Simulation summary

When Heusler Co2NbAl is calculated with r2SCAN+rVV10, the mean energy for a set of vacant lattice sites is 2.13 eV.
When La2Ni4ZnGe3 (P-4m2, No. 115) is calculated with r2SCAN meta-GGA, the mean energy for a set of vacant lattice sites is 1.44 eV.
We ran r2SCAN meta-GGA on YMgIn (P-62m, No. 189) and found that its mean energy for a set of vacant lattice sites is 1.77 eV.
When Nb5W2 (I4/mmm, No. 139) is calculated with r2SCAN meta-GGA, the mean energy for a set of vacant lattice sites is 3.19 eV.
When rhombohedral Mn5Al8 is calculated with r2SCAN meta-GGA, the mean energy for a set of vacant lattice sites is 0.56 eV.
When LaFe2Si2 (I4/mmm, No. 139) is calculated with DFT (PBEsol), the mean energy for a set of vacant lattice sites is 2.59 eV.
We ran r2SCAN meta-GGA on Lu2Ir3Si (R-3m, No. 166) and found that its mean energy for a set of vacant lattice sites is 1.72 eV.
We ran r2SCAN meta-GGA on Ho2Rh3In (P-3m1, No. 164) and found that its mean energy for a set of vacant lattice sites is 1.07 eV.
When Ta2CoSi2 (C2/m, No. 12) is calculated with DFT-LDA, the mean energy for a set of vacant lattice sites is 1.54 eV.
When LaCoSb2 (P4/nmm) is calculated with r2SCAN meta-GGA, the mean energy for a set of vacant lattice sites is 0.91 eV.
We ran r2SCAN meta-GGA on Y3Ni4Ge4 (Immm, No. 71) and found that its mean energy for a set of vacant lattice sites is 1.74 eV.
When FeIr (Pm-3m) is calculated with r2SCAN meta-GGA, the mean energy for a set of vacant lattice sites is 1.26 eV.